DFT results

According to r²SCAN + T-matrix and Boltzmann transport, Fe replacing Al in cubic AlAs (neutral defect with 5 unpaired electrons, concentration 1 × 10²⁰ cm⁻³) (remark: this method missed its lab check; leaves out scattering by the defect's spin or reorientation) has an average rate of phonon scattering by defects at 0.5 THz of 0.011 ns⁻¹, an average rate of phonon scattering by defects at 1 THz of 0.19 ns⁻¹, an average rate of phonon scattering by defects at 1.5 THz of 1.2 ns⁻¹, an average rate of phonon scattering by defects at 2 THz of 6.1 ns⁻¹, an average rate of phonon scattering by defects at 3 THz of 38 ns⁻¹ and an average rate of phonon scattering by defects at 4 THz of 37 ns⁻¹. At the r²SCAN + T-matrix and Boltzmann transport level, Sc replacing Zn in zinc indium gallium oxide ZnInGaO₄ [R3m] (modeled as ordered, q = +1 defects at 1E20/cm³, no phonon scattering by electrons or holes) (remark: this method missed its lab check on dopants that give free carriers; the defect's scattering is probably a little low; the real, disordered material conducts heat much less well) shows an average rate of phonon scattering by defects at 0.5 THz of 0.0031 ns⁻¹, an average rate of phonon scattering by defects at 1 THz of 0.035 ns⁻¹, an average rate of phonon scattering by defects at 1.5 THz of 0.18 ns⁻¹, an average rate of phonon scattering by defects at 2 THz of 0.77 ns⁻¹, an average rate of phonon scattering by defects at 3 THz of 20 ns⁻¹ and an average rate of phonon scattering by defects at 4 THz of 15 ns⁻¹. At the PBEsol (partly with r²SCAN force constants) + T-matrix and Boltzmann transport level, a Zn interstitial defect in 2H-AlN (defect conc. 1E20/cm³, charge 0) (remark: the same calculation in r2SCAN missed its lab check) shows an average rate of phonon scattering by defects at 2 THz of 3.2 ns⁻¹, an average rate of phonon scattering by defects at 3 THz of 36 ns⁻¹, an average rate of phonon scattering by defects at 4 THz of 150 ns⁻¹, an average rate of phonon scattering by defects at 6 THz of 170 ns⁻¹, an average rate of phonon scattering by defects at 8 THz of 170 ns⁻¹ and an average rate of phonon scattering by defects at 12 THz of 170 ns⁻¹. According to HSE06 (partly with r²SCAN force constants) + T-matrix and Boltzmann transport, a Mg interstitial defect in diamond-cubic Ge [Fd-3m] (net charge +2 per defect, number density 1 x 10^20/cm^3, scattering by free charge carriers excluded) (remark: the same calculation in r2SCAN missed its lab check on dopants that give free carriers) has an average rate of phonon scattering by defects at 0.5 THz of 0.0034 ns⁻¹, an average rate of phonon scattering by defects at 1 THz of 0.073 ns⁻¹, an average rate of phonon scattering by defects at 1.5 THz of 0.55 ns⁻¹, an average rate of phonon scattering by defects at 2 THz of 10 ns⁻¹, an average rate of phonon scattering by defects at 3 THz of 33 ns⁻¹ and an average rate of phonon scattering by defects at 4 THz of 47 ns⁻¹. According to r²SCAN + T-matrix and Boltzmann transport, Au replacing Ge in zinc-blende Ge₀.₅Si₀.₅ [F-43m] (modeled as ordered, q = -1 defects at 1E20/cm³, no phonon scattering by electrons or holes) (remark: this method missed its lab check on dopants that give free carriers; rough, as its electronic state depends on the k-points; the real, disordered material conducts heat much less well; sensitive to a small gap between the defect's levels) has an average rate of phonon scattering by defects at 0.5 THz of 0.21 ns⁻¹, an average rate of phonon scattering by defects at 1 THz of 6.2 ns⁻¹, an average rate of phonon scattering by defects at 1.5 THz of 170 ns⁻¹, an average rate of phonon scattering by defects at 2 THz of 280 ns⁻¹, an average rate of phonon scattering by defects at 3 THz of 100 ns⁻¹ and an average rate of phonon scattering by defects at 4 THz of 80 ns⁻¹. At the r²SCAN + T-matrix and Boltzmann transport level, Ga replacing C in 4H-SiC (4H phase, 1×10²⁰ defects/cm³ on C h sites, +1 charge state, spin moment 2 μB each, excluding scattering by free carriers) (remark: this method missed its lab check on dopants that give free carriers; the defect's scattering is probably a little low; leaves out scattering by the defect's spin or reorientation) shows an average rate of phonon scattering by defects at 2 THz of 1.6 ns⁻¹, an average rate of phonon scattering by defects at 3 THz of 15 ns⁻¹, an average rate of phonon scattering by defects at 4 THz of 360 ns⁻¹, an average rate of phonon scattering by defects at 6 THz of 280 ns⁻¹, an average rate of phonon scattering by defects at 8 THz of 190 ns⁻¹ and an average rate of phonon scattering by defects at 12 THz of 140 ns⁻¹. According to PBEsol (partly with r²SCAN force constants) + T-matrix and Boltzmann transport, Cu replacing Al in alpha-Al₂O₃ (defect charge -2, Cu in a relaxed off-site position, scattering by free carriers excluded, 1e20 defects per cm³) (remark: the same calculation in r2SCAN missed its lab check on dopants that give free carriers; the defect's scattering is probably a little low) has an average rate of phonon scattering by defects at 2 THz of 2.0 ns⁻¹, an average rate of phonon scattering by defects at 3 THz of 29 ns⁻¹, an average rate of phonon scattering by defects at 4 THz of 230 ns⁻¹, an average rate of phonon scattering by defects at 6 THz of 98 ns⁻¹, an average rate of phonon scattering by defects at 8 THz of 140 ns⁻¹ and an average rate of phonon scattering by defects at 12 THz of 180 ns⁻¹. At the PBEsol (partly with r²SCAN force constants) + T-matrix and Boltzmann transport level, Er replacing Si in β-Si₃N₄ [P6₃/m] (net charge -1 per defect, number density 1 x 10^20/cm^3, scattering by free charge carriers excluded) (remark: the same calculation in r2SCAN missed its lab check on dopants that give free carriers; the defect's scattering is probably a little low; this method makes the pure crystal's conductivity far too high) shows an average rate of phonon scattering by defects at 2 THz of 170 ns⁻¹, an average rate of phonon scattering by defects at 3 THz of 550 ns⁻¹, an average rate of phonon scattering by defects at 4 THz of 200 ns⁻¹, an average rate of phonon scattering by defects at 6 THz of 200 ns⁻¹, an average rate of phonon scattering by defects at 8 THz of 190 ns⁻¹ and an average rate of phonon scattering by defects at 12 THz of 150 ns⁻¹.